r²SCAN run on LaCrMnC2 (space group I-4m2) finished: zz component of the La electric-field-gradient tensor in its principal axis system = -16.9 ×10²¹ V/m², EFG asymmetry (La) = 0.00, magnitude of e²qQ/h at the La site = 84.1 MHz, highest ν_NQR(La) = 18.0 MHz, zz component of the Cr electric-field-gradient tensor in its principal axis system = 3.33 ×10²¹ V/m², EFG asymmetry (Cr) = 0.00
r²SCAN run on N-melilite (Y2Si3O3N4) finished: zz component of the Y electric-field-gradient tensor in its principal axis system = 8.38 ×10²¹ V/m², EFG asymmetry (Y) = 0.76, zz component of the N electric-field-gradient tensor in its principal axis system = -1.45 ×10²¹ V/m², EFG asymmetry (N) = 0.62, magnitude of e²qQ/h at the N site = 0.718 MHz, highest ν_NQR(N) = 0.649 MHz